r²SCAN run on tetragonal Ge4La2Pd3Sn (space group P-4m2), 119Sn nuclear gamma resonance (NGR) spectrum finished: Sn isomer shift relative to CaSnO3 or SnO2 = 1.90 mm/s, QS(Sn) = 0.92 mm/s, V_zz(Sn) = -11.1 ×10²¹ V/m², Sn-site field-gradient asymmetry parameter = 0.00
r²SCAN+rVV10 run on tetragonal BiCl6SnTl (space group P42nm), 119Sn nuclear gamma resonance (NGR) spectrum finished: Sn isomer shift relative to CaSnO3 or SnO2 = 4.29 mm/s, QS(Sn) = 0.20 mm/s, V_zz(Sn) = -2.34 ×10²¹ V/m², Sn-site field-gradient asymmetry parameter = 0.33